Calculated properties

Ni3LiO6 (C2/m, monoclinic) | r2SCAN+U | average volume per atom 10.0 A^3/atom